compound	space group	functional	result
Cu3Au-type Cu3Pt	-	r2SCAN meta-GGA	mean density of states in a window of roughly ±0.4 eV centred on EF 0.436 states/eV per atom; Γ-point frequency of the computational cell's topmost phonon branch 248.6 cm⁻¹
LaSi5	Immm	HSE06 hybrid DFT	mean density of states in a window of roughly ±0.4 eV centred on EF 0.371 states/eV per atom; Γ-point frequency of the computational cell's topmost phonon branch 405.0 cm⁻¹
SnPbGe4	#8	SOGGA	mean density of states in a window of roughly ±0.4 eV centred on EF 0.208 states/eV per atom
Ti2CuAl3	#10	r2SCAN meta-GGA	mean density of states in a window of roughly ±0.4 eV centred on EF 0.489 states/eV per atom; Γ-point frequency of the computational cell's topmost phonon branch 395.8 cm⁻¹